First-principles data

Sn3GeO8 in Immm, -0.8% biaxial strain in the (001) plane | DFT (PBEsol) | strong-absorption onset (α = 10 μm⁻¹): 3.456 eV | reflectance at 589 nm: 15.30 % | RI at 589 nm: 2.276 | imaginary part of the refractive index at 589 nm: 0.126 | RI at 193 nm: 2.389 | imaginary part of the refractive index at 193 nm: 0.714
PbSrSbBr in No. 160 | HSE06 hybrid DFT | strong-absorption onset (α = 10 μm⁻¹): 2.102 eV | reflectance at 589 nm: 32.65 % | RI at 589 nm: 3.600 | imaginary part of the refractive index at 589 nm: 0.472 | RI at 193 nm: 0.672 | imaginary part of the refractive index at 193 nm: 1.430
Sr2SnCl8 in C2/m | r2SCAN meta-GGA | strong-absorption onset (α = 10 μm⁻¹): 4.345 eV | reflectance at 589 nm: 9.077 % | RI at 589 nm: 1.862 | imaginary part of the refractive index at 589 nm: 0.000 | RI at 193 nm: 2.453 | imaginary part of the refractive index at 193 nm: 0.353
PbN3I in No. 11 | r²SCANh | strong-absorption onset (α = 10 μm⁻¹): 3.454 eV | reflectance at 589 nm: 19.78 % | RI at 589 nm: 2.602 | imaginary part of the refractive index at 589 nm: 0.000 | RI at 193 nm: 1.424 | imaginary part of the refractive index at 193 nm: 1.783
strontium orthogermanate in No. 139 | DFT-LDA | strong-absorption onset (α = 10 μm⁻¹): 4.019 eV | reflectance at 589 nm: 13.01 % | RI at 589 nm: 2.128 | imaginary part of the refractive index at 589 nm: 0.000 | RI at 193 nm: 2.310 | imaginary part of the refractive index at 193 nm: 0.908
CsClF6 in No. 166 | TASK | strong-absorption onset (α = 10 μm⁻¹): 3.990 eV | reflectance at 589 nm: 6.890 % | RI at 589 nm: 1.712 | imaginary part of the refractive index at 589 nm: 0.000 | RI at 193 nm: 1.068 | imaginary part of the refractive index at 193 nm: 0.357
ZrSe3 in P21/m, +2% biaxial strain in the (001) plane | r²SCAN+D3(BJ) | strong-absorption onset (α = 10 μm⁻¹): 1.851 eV | reflectance at 589 nm: 31.20 % | RI at 589 nm: 3.409 | imaginary part of the refractive index at 589 nm: 0.618 | RI at 193 nm: 1.526 | imaginary part of the refractive index at 193 nm: 2.140
barium hexafluorozirconate in No. 225, under biaxial strain of -0.75% in the (110) plane | DFT (PBEsol) | strong-absorption onset (α = 10 μm⁻¹): 7.457 eV | reflectance at 589 nm: 3.222 % | RI at 589 nm: 1.438 | imaginary part of the refractive index at 589 nm: 0.000 | RI at 193 nm: 1.663 | imaginary part of the refractive index at 193 nm: 0.000
Hf2ZrSiO8 in No. 111 | r2SCAN meta-GGA | strong-absorption onset (α = 10 μm⁻¹): 5.727 eV | reflectance at 589 nm: 13.18 % | RI at 589 nm: 2.140 | imaginary part of the refractive index at 589 nm: 0.000 | RI at 193 nm: 2.642
montroydite (HgO) in Pnma, -2.4% uniaxial strain along [010], other dimensions held | rev-vdW-DF2 | strong-absorption onset (α = 10 μm⁻¹): 2.416 eV | reflectance at 589 nm: 24.43 % | RI at 589 nm: 2.928 | imaginary part of the refractive index at 589 nm: 0.263 | RI at 193 nm: 1.986 | imaginary part of the refractive index at 193 nm: 1.241 [experiment: unstrained HgO (yellow, Pnma): refractive index = 2.37]
beta-PbO2 in P42/mnm, +3% biaxial strain in the (001) plane | HSE06 hybrid DFT | strong-absorption onset (α = 10 μm⁻¹): 2.086 eV | reflectance at 589 nm: 19.05 % | RI at 589 nm: 2.438 | imaginary part of the refractive index at 589 nm: 0.477 | RI at 193 nm: 1.835 | imaginary part of the refractive index at 193 nm: 1.049 [experiment: unstrained PbO2 (plattnerite, rutile type, P42/mnm): refractive index = 2.3 (at 589 nm, mean)]
Al2B6N5P3 in P3m1, -1% uniaxial strain along [1-100] | r2SCAN meta-GGA | strong-absorption onset (α = 10 μm⁻¹): 3.736 eV | reflectance at 589 nm: 21.34 % | RI at 589 nm: 2.717 | imaginary part of the refractive index at 589 nm: 0.021 | RI at 193 nm: 3.054 | imaginary part of the refractive index at 193 nm: 1.360